Computed values

HSE06 predicts that MgGeZn2S2O2 (Pmm2) has a formation enthalpy of -1.14 eV/atom.

vdW-DF-cx predicts that ordered MgGeP0.5As1.5 (C2) has a formation enthalpy of -0.25 eV/atom.

PET-OMAD-S (machine-learned potential) predicts that Al2BiAsTe4 (P2/m) has a formation enthalpy of -0.08 eV/atom.

PBEsol predicts that TaNbNi (Ima2) has a formation enthalpy of -0.22 eV/atom.

r2SCAN gives Cu3AuAg (C2/c) a formation enthalpy of 0.04 eV/atom.

BEEF-vdW gives Ti2NiAg (P4/mmm) a formation enthalpy of -0.09 eV/atom.

PBEsol gives Ag2TiSeTe2 (Cmc21) a formation enthalpy of -0.31 eV/atom.

HSE06 gives RbNaMgO2 (C2/c) a formation enthalpy of -1.79 eV/atom.

WC gives SrCa2NAs (P4/mmm) a formation enthalpy of -1.06 eV/atom.

OFR2 gives β1-Cu3Al (Fm-3m) a formation enthalpy of -0.17 eV/atom. In experiments on Cu3Al (phase not stated), the formation enthalpy is -16.8 kcal/mol, or -0.182 eV/atom (298 K).

HSE06 predicts that LaZn2Sb (P4/mmm) has a formation enthalpy of -0.51 eV/atom.

vdW-DF2 predicts that La2Ag3Zn (Cm) (remark: doubtful) has a formation enthalpy of -0.42 eV/atom.